{"compound": "tetragonal SrTi2HfO6", "space_group": "P4/mmm", "method": "MACE-MPA-0 (machine-learned potential)", "lowest zone-center optical phonon frequency (negative if imaginary) [cm⁻¹]": -179.3}
{"compound": "trigonal AlInSi2O6", "space_group": "P312", "method": "rev-vdW-DF2", "lowest zone-center optical phonon frequency (negative if imaginary) [cm⁻¹]": 89.05}
{"compound": "orthorhombic Fe3C2", "space_group": "Cmcm", "method": "SevenNet-l3i5 (machine-learned potential)", "lowest zone-center optical phonon frequency (negative if imaginary) [cm⁻¹]": 104.7}
{"compound": "BiVF6", "space_group": "R-3", "method": "SevenNet-l3i5 (machine-learned potential)", "lowest zone-center optical phonon frequency (negative if imaginary) [cm⁻¹]": 59.29}
{"compound": "cubic NaTlMnH6", "space_group": "F-43m", "method": "WC", "remark": "not the ground state", "lowest zone-center optical phonon frequency (negative if imaginary) [cm⁻¹]": -197.7}
{"compound": "rhombohedral CoNi4", "space_group": "R-3m", "method": "EAM (force field)", "lowest zone-center optical phonon frequency (negative if imaginary) [cm⁻¹]": 30.97}
{"compound": "Cd4Sn4S2Te5Se", "space_group": "P2/m", "method": "PET-OMat-S (machine-learned potential)", "lowest zone-center optical phonon frequency (negative if imaginary) [cm⁻¹]": -62.19}
{"compound": "tetragonal MnCoSe2", "space_group": "P-4m2", "method": "rVV10", "remark": "doubtful", "lowest zone-center optical phonon frequency (negative if imaginary) [cm⁻¹]": 106.1}
{"compound": "CsAuC2", "space_group": "P42/mmc", "method": "BLYP+D3(BJ)", "lowest zone-center optical phonon frequency (negative if imaginary) [cm⁻¹]": 22.06}
{"compound": "rhombohedral Cu3Bi", "space_group": "R-3m", "method": "PET-OMAD-S (machine-learned potential)", "lowest zone-center optical phonon frequency (negative if imaginary) [cm⁻¹]": 36.06}
{"compound": "rhombohedral BiSc3O6", "space_group": "R-3", "method": "MACE-MPA-0 (machine-learned potential)", "lowest zone-center optical phonon frequency (negative if imaginary) [cm⁻¹]": 83.43}
{"compound": "rhombohedral Cd3ZnSe2Te2", "space_group": "R3m", "method": "LDA", "lowest zone-center optical phonon frequency (negative if imaginary) [cm⁻¹]": 22.92}
{"compound": "In2Al2PSb3", "space_group": "R3m", "method": "PET-OMAD-S (machine-learned potential)", "lowest zone-center optical phonon frequency (negative if imaginary) [cm⁻¹]": 20.52}
{"compound": "orthorhombic VSn2TaO8", "space_group": "Immm", "method": "MACE-MPA-0 (machine-learned potential)", "lowest zone-center optical phonon frequency (negative if imaginary) [cm⁻¹]": 69.58}
{"compound": "orthorhombic SrCaBeP2", "space_group": "Cmc2_1", "method": "PET-MAD-S 1.6 (machine-learned potential)", "lowest zone-center optical phonon frequency (negative if imaginary) [cm⁻¹]": 93.43}
{"compound": "hexagonal NiCuIn2", "space_group": "P-6m2", "method": "PET-OMat-S (machine-learned potential)", "lowest zone-center optical phonon frequency (negative if imaginary) [cm⁻¹]": 84.43}